Simulation summary

Within optB88-vdW, In3Pd2 [P-3m1, no. 164] (-1.2% [0001] uniaxial strain) is found to have an average volume per atom of 21 Å³/atom. Within PET-OMat-S+D3(BJ) (machine-learned potential), P4Se3 [Pnma, no. 62] (using the As4Se3 cell parameters) (remark: without LO-TO splitting) is found to have an ω_max(Γ) of 471 cm-1.